ZrSe₃ (#11) by an optimally tuned hybrid (PBE-based) => short-range HFX fraction αSR (tuned) 26.6 %, spread of the WF selected for tuning 2.76 Å²
Li2HfSe2S (Immm) by an optimally tuned hybrid (PBE-based) => short-range HFX fraction αSR (tuned) 33.6 %, spread of the WF selected for tuning 2.47 Å²
CuCdVO₄ (#63) by an optimally tuned hybrid (PBE-based) => short-range HFX fraction αSR (tuned) 26.0 %, spread of the WF selected for tuning 2.42 Å²
CaHgO₂ (#166) by an optimally tuned hybrid (PBE-based) => short-range HFX fraction αSR (tuned) 24.7 %, spread of the WF selected for tuning 1.04 Å²
Zn₃Ta₂O₈ (#15) by an optimally tuned hybrid (PBE-based) => short-range HFX fraction αSR (tuned) 25.9 %, spread of the WF selected for tuning 1.02 Å²
CdZn₄Te₄Se (#44) by an optimally tuned hybrid (PBE-based) => short-range HFX fraction αSR (tuned) 34.3 %, spread of the WF selected for tuning 3.44 Å²
Zn2AlO2N (Cmc21) by an optimally tuned hybrid (PBE-based) => short-range HFX fraction αSR (tuned) 28.0 %, spread of the WF selected for tuning 1.36 Å²
ilmenite-type ZnTiO₃ (#148) by an optimally tuned hybrid (PBE-based) => short-range HFX fraction αSR (tuned) 22.1 %, spread of the WF selected for tuning 1.08 Å²